Calculated properties

According to PW91, indium substituting for tin (site 3 of 3) in Sn<sub>6</sub>Cu<sub>5</sub>Au [P-3m1] (doped with 5.56% indium) has a density of states within about 0.4 eV of the Fermi level of 0.343 states/eV per atom.